Simulation summary

DFT-r2SCAN run on Ru8 Sc1 Y3 (#160) finished: net moment = 0.12 μB per atom
DFT-r2SCAN run on Fe1 Ir4 Rh3 (#12) finished: net moment = 0.00 μB per atom
DFT-r2SCAN run on Cr1 Mn1 Ru1 V1 (#216) finished: net moment = 0.51 μB per atom
DFT-r2SCAN run on CsPdPu2S4 (Cmcm) finished: net moment = 1.13 μB per atom
DFT-r2SCAN run on Al1 Cr2 Na3 Se6 (#12) finished: net moment = 0.50 μB per atom
DFT-r2SCAN run on Co8 Zn1 (#139) finished: net moment = 1.59 μB per atom
DFT-r2SCAN run on As1 Ge5 La8 (#82) finished: net moment = 0.00 μB per atom
DFT-r2SCAN run on B2 Ce1 Ru2 (#70) finished: net moment = 0.00 μB per atom
DFT-r2SCAN run on Ca2BiO4 (Fd-3m) finished: net moment = 0.00 μB per atom
r²SCAN+rVV10 run on LiTlPuBr6 (P-31c) finished: net moment = 0.44 μB per atom
DFT-r2SCAN run on B2 Ca1 Ru3 (#191) finished: net moment = 0.28 μB per atom
DFT-r2SCAN run on La3Ce2UN6 (C2/m) finished: net moment = 0.00 μB per atom
DFT-r2SCAN run on Co1 S6 V3 (#182) finished: net moment = 0.00 μB per atom
r²SCAN+rVV10 run on Hg3USe2F6 (C2/m) finished: net moment = 0.00 μB per atom
DFT-r2SCAN run on Mg1 Ni1 Rh14 (#123) finished: net moment = 0.18 μB per atom
r²SCAN+U run on Ca1 Ni1 O6 Sr1 W1 (#7) finished: net moment = 0.00 μB per atom